Calculated properties

diffusion of the W vacancy along the (211) twin boundary in C11b WSi2 by RPBE (remark: not checked against measurements; may depend on the cell's width) -> defect formation energy at the boundary minus that of the same defect in bulk WSi2 -0.42 eV